{"compound": "MgZnSe2", "space_group": "Pmc21", "system": "Zn vacancy", "method": "DFT-HSE06", "remark": "further charges may be stable", "(2+/0) transition level above the valence band [eV]": 0.70, "(2+/0) transition level below the conduction band [eV]": 2.30, "(0/-) acceptor level above the valence band [eV]": 1.06, "(0/-) acceptor level below the conduction band [eV]": 1.94, "(-/2-) double acceptor level above the valence band [eV]": 1.19, "(-/2-) double acceptor level below the conduction band [eV]": 1.81}
{"compound": "Li7TaO6", "space_group": "R3", "system": "Cl on O's site, site 9b at 0.06 0.35 0.93", "method": "r²SCAN with HSE06 band edges", "(+/0) donor level above the valence band [eV]": 5.20, "(+/0) donor level below the conduction band [eV]": 0.89}
{"compound": "strontium hexagallate magnetoplumbite", "system": "neutral point defect V_O, site 6h at 0.82 0.64 0.25, O-rich", "method": "DFT-r2SCAN", "E_form [eV]": 4.51}
{"compound": "copper(II) hexafluoroantimonate (CuSb2F12)", "space_group": "P-1", "system": "(100) surface plane, F termination above F", "method": "r²SCAN+rVV10", "magnetic moment within the atomic spheres of the uppermost Cu atoms [Bohr magnetons]": 0.79}
{"compound": "SiS2-type beryllium chloride", "system": "point defect V_Be", "method": "r²SCAN+rVV10 with HSE06 band edges", "number of unpaired electrons in the +1 charge state": 1, "number of unpaired electrons in the 0 charge state": 0.00, "number of unpaired electrons in the -1 charge state": 1, "number of unpaired electrons in the -2 charge state": 0.00}
{"compound": "barium ditelluride (BaTe2)", "space_group": "I4/mcm", "system": "point defect N_Te", "method": "r²SCAN+rVV10 with HSE06 band edges", "number of unpaired electrons in the 0 charge state": 1, "number of unpaired electrons in the -1 charge state": 0.00}
{"compound": "baddeleyite (zirconia)", "system": "(Ge_Zr + C_O) complex", "method": "DFT-HSE06", "metastable (5+/4+) transition level above the valence band [eV]": 0.56, "metastable (5+/4+) transition level below the conduction band [eV]": 4.65, "metastable (4+/3+) transition level above the valence band [eV]": 2.77, "metastable (4+/3+) transition level below the conduction band [eV]": 2.44, "metastable (3+/2+) triple donor level above the valence band [eV]": 2.24, "metastable (3+/2+) triple donor level below the conduction band [eV]": 2.97}
{"compound": "Ba3GaO5", "space_group": "I4/mcm", "system": "(110) surface, ending in half a plane of O over Ba", "method": "DFT-r2SCAN", "vacuum work function [eV]": 3.42}
{"compound": "(100)-oriented Pt2TbSi surface", "space_group": "Pnma", "system": "Tb termination above Si", "method": "DFT-r2SCAN", "surface formation energy [J m⁻²]": 1.58}
{"compound": "lanthanum selenite (La2(SeO3)3)", "space_group": "Pnma", "system": "point defect O_i", "method": "r²SCAN with HSE06 band edges", "remark": "further charges may be stable", "(0/2-) transition level above the valence band [eV]": 2.73, "(0/2-) transition level below the conduction band [eV]": 2.32}
{"compound": "NpIn2F4", "space_group": "P-1", "method": "r²SCAN+rVV10", "net magnetization [μB per atom]": 0.00}
{"compound": "(10-14)-oriented ZrNb3P6O24 surface", "space_group": "R3", "system": "Nb2O4 termination above O, from the bulk band edges", "method": "DFT-r2SCAN", "ionization potential [eV]": 5.27}
{"compound": "alpha-alumina", "space_group": "R-3c", "system": "(V_O + C_Al) complex", "method": "DFT-r2SCAN", "remark": "C_Al–v_O(-1) can rearrange into a lower defect; C_Al–v_O(-2) can rearrange into a lower defect; C_Al–v_O can rearrange into a lower defect", "(-/2-) double acceptor level above the valence band [eV]": 5.84}
{"compound": "(010)-oriented RhPrSi2 surface", "space_group": "Cmcm", "system": "Si termination above Pr", "method": "DFT-r2SCAN", "direction-averaged surface stress (tensile positive) [N/m]": 0.1}
{"compound": "arsenic pentasulfide (As2S5)", "space_group": "Fdd2", "system": "(100) surface plane, AsS termination above S, from the bulk band edges", "method": "r²SCAN+rVV10", "ionization potential [eV]": 6.66}
{"compound": "SrVHTeO6", "space_group": "P21/c", "system": "(001) surface, ending in H over O (out of TeO), O, O, Te (out of TeO) and VO, from the bulk band edges", "method": "DFT-r2SCAN", "ionization potential [eV]": 7.15}
{"compound": "YxIn1−xTaO4 (x = 0.65)", "space_group": "P2/c", "system": "random solid solution", "method": "DFT-r2SCAN", "mixing energy per atom (ΔE_mix) [meV per atom]": 16.0, "interaction parameter of mixing Ω_mix [eV per shared site]": 0.422, "volumetric mass density [g cm⁻³]": 7.65, "departure of the cell volume from Vegard's law (positive if larger) [%]": 1.6}
{"compound": "(11-20)-oriented CdK6O4 surface", "space_group": "P63mc", "system": "K (out of KO) termination above O (out of KO) and K", "method": "DFT-r2SCAN", "surface formation energy [J m⁻²]": 0.34}
{"compound": "Mg6GeO8", "space_group": "Fm-3m", "system": "point defect V_O, site 24e at 0.23 0 0", "method": "r²SCAN with HSE06 band edges", "remark": "further charges may be stable", "(2+/+) double donor level above the valence band [eV]": 2.85, "(2+/+) double donor level below the conduction band [eV]": 3.33, "(+/0) donor level above the valence band [eV]": 3.42, "(+/0) donor level below the conduction band [eV]": 2.77}
{"compound": "Ta2S", "space_group": "Pbcm", "system": "paired S-on-Ta and Ta-on-S antisites, charge: 0", "method": "DFT-r2SCAN", "remark": "ends as another defect, in which an exchanged atom lies far from the site that it was given", "close anti-site pair energy [eV]": 3.09}
{"compound": "zinc-blende ZnS", "system": "(H_i + V_S) complex", "method": "DFT-HSE06", "total magnetic moment in charge state +3 [Bohr magnetons]": 0, "total magnetic moment in charge state +1 [Bohr magnetons]": 0, "total magnetic moment in charge state -1 [Bohr magnetons]": 0}
{"compound": "(10-1)-oriented VSe4 surface", "space_group": "C2/c", "system": "Se termination above 2 Se and Se", "method": "r²SCAN+rVV10", "magnetic moment within the atomic spheres of the uppermost V atoms [Bohr magnetons]": 1.17}
{"compound": "zinc tetracyanoplatinate (ZnPt(CN)4)", "space_group": "P42/mcm", "system": "(111) surface plane, a half layer of Pt termination above ZnCN", "method": "DFT-r2SCAN", "surface formation energy [J m⁻²]": 0.66}
{"compound": "C14 WBe2", "space_group": "P63/mmc", "system": "(10-11) surface, ending in WBe over Be", "method": "DFT-r2SCAN", "vacuum work function [eV]": 4.60}